bare silicon (001) surface with a 2×1 reconstruction, band of the antisymmetric deformation of GeH3 bonded to Si (2 modes per cell) at the reacting site after the step GeH4(g) → GeH3* + H* (at the two atoms of one dimer (bare Si and bare Si)), 2.4 nm² surface cell / DFT-PBEsol (remark: not checked against measurements; the product may have lower forms; rough, from few k-points) / infrared band strength per cell, summed over the two in-plane axes: 80 km/mol
α-cristobalite SiO$_{2}$(101) surface with 4.9 NH$_{2}$/nm², band of the N-H stretch of NH2 bonded to Hf and Si (the lower in wavenumber of 2 such; one mode per cell) at the reacting site after the step N-H* + HfCl4 → N-HfCl3* + HCl, 1.6 nm² surface cell / rev-vdW-DF2 (remark: not checked against measurements; one of several forms of this termination; the product may have lower forms) / absolute IR intensity A per cell (E-field perpendicular to the surface): 0.2 km/mol